Simulation summary

Within RPBE, Al2InGaO6 (space group R3) (remark: doubtful: it includes the strain energy of another functional's geometry) is found to have a mixing energy relative to AlGaO₃ and AlInO₃ in the R3c structure of 15.01 meV/atom.